Simulation summary

Task: estimate the r2SCAN result for Na interstitial at the Zn-core 30° Shockley partial dislocation in TeZn [F4̄3m] (Burgers vector 1/6⟨112⟩, line along ⟨110⟩, glide plane (111), core structure: glide set, unreconstructed, one defect per 17.3 Å of line).
Answer: shortest interatomic distance from Na in the bulk crystal (charge state +1) 2.83 Å and net charge on the sodium atom from Löwdin population analysis, for the bulk defect with total charge +1 0.57 e